First-principles data

wurtzite AlN in P63mc by r2SCAN+rVV10 -> ΔE (rock salt − this phase) 148 meV atom⁻¹
beta-MnS in F-43m by r2SCAN+rVV10 -> ΔE (rock salt − this phase) 13 meV atom⁻¹